## ullmannite-type IrBiS, Br_S
r2SCAN with HSE06 band edges results
remark: further charges may be stable
E(+1/0) - E_VBM: 1.39 eV
E_CBM - E(+1/0): 0.01 eV

## Ga2SiSe in I-42d, no. 122, Si_i
r2SCAN with HSE06 band edges results
zero-phonon line (ZPL) for electron capture at q = +1: 1.03 eV
Franck–Condon relaxation energy on electron trapping by the +1 charge state: 0.11 eV
PL peak position for radiative electron capture by the +1 charge state: 0.92 eV
full width at half maximum of the emission band at room temperature for electron capture at charge +1: 0.18 eV

## BiTeI in P21/m, no. 11, Te_I, assuming phase equilibrium with the bulk decomposition products
r2SCAN+rVV10 with HSE06 band edges results
remark: further charges may be stable
formation energy for EF in the middle of the band gap: 0.33 eV

## rutile GeO2, Br interstitial migration, q = -1
r²SCAN results
migration barrier for 3D diffusion: 1.07 eV

## GaZnAgTe3 in Cm, no. 8, v_Te, Wyckoff position 2a (0.5, 0, 0.73)
r2SCAN+rVV10 with HSE06 band edges results
zero-phonon transition energy for hole capture by the q = -1 defect: 0.59 eV
Franck–Condon shift for hole capture at charge -1: 0.31 eV
average vibrational quantum for hole capture by a center of charge -1: 9 meV
S (Huang–Rhys, lower bound) for h⁺ capture at q = -1: 33.2
classical activation energy for non-radiative capture of a hole by the defect with charge -1: 0.06 eV

## Y3CeS6(100) surface in P21/m, no. 11, Ce-terminated, with S beneath, from the bulk band edges
r²SCAN results
valence band maximum below the vacuum level: 3.89 eV

## VTi3C4(110) surface in Cmmm, no. 65, terminated by half a layer of Ti, with 2 C beneath
r²SCAN results
outward displacement of the outermost Ti atoms relative to the slab centre: -0.23 Å

## GaZn2CuS4 in I-42m, no. 121, Mg_Cu
HSE results
E(+1/0) - E_VBM: 2.60 eV
E_CBM - E(+1/0): 0.03 eV

## TaScO4 in Pnc2, no. 30, Sc_Ta, in the growth regime where the defect forms most readily
r2SCAN with HSE06 band edges results
formation energy for EF in the middle of the band gap: 0.54 eV

## PdBaTeO6 in P312, no. 149, v_Pd, assuming phase equilibrium with the bulk decomposition products
r2SCAN with HSE06 band edges results
remark: further charges may be stable
formation energy for EF in the middle of the band gap: 5.74 eV

## NbO-type MoN
r²SCAN results
formation energy: -0.44 eV/atom
measured: MoN (phase not stated): formation enthalpy = -17 kcal/mol

## Cu2ScLaSi2(0001) surface in P-3m1, no. 164, terminated by half a layer of La, with Si beneath
r²SCAN results
scalar surface stress ½ Tr f (positive if tensile): 1.4 N/m